| crystal | symmetry | system | theory | remark | result |
|---|---|---|---|---|---|
| HfSiC2 | R3m | (11-20) surface, 5.0 Å film | DFT (PBEsol) | - | electron affinity 3.6 eV |
| PtPdGe₂ | No. 26 | (010) facet, 6.1 Å thick film | DFT (PBEsol) | - | work function 4.8 eV |
| Al₂Ga₂Te₂SeS | - | 2D sheet | PBE+D3 | doubtful: it includes the strain energy of another functional's geometry | energy of mixing from Ga4Te2SeS and Al4Te2SeS as such sheets -14.24 meV/atom |
| TaTiMo₁₀ | No. 139 | - | MACE-MPA-0 (machine-learned potential) | - | bulk modulus 285 GPa |
| ScZn12 | C2/m | neutral H interstitial, 26-atom cell, Zn-rich | PET-MAD-S 1.6 (machine-learned potential) | - | formation energy 0.6 eV |
| rutile-type WO₂ | - | - | DFT (PBE) | - | density of states within about 0.2 eV of the Fermi level 0.249 states/eV per atom |
| alpha′-Ag3In | Pm-3m | (111) surface, 9.6 Å film | DFT (PBE) | - | density of states within about 0.2 eV of the Fermi level 0.390 states/eV per atom |
| TiNbGe₄ | No. 22 | (110) facet, 4.4 Å thick film | DFT (PBEsol) | doubtful: it includes the strain energy of another functional's geometry | surface energy 1.8 J/m2 |